First-principles data

Ag2SnS2Te (Cmc21), (100) surface, 12.3 Å film by HSE06 -> ionization energy 5.93 eV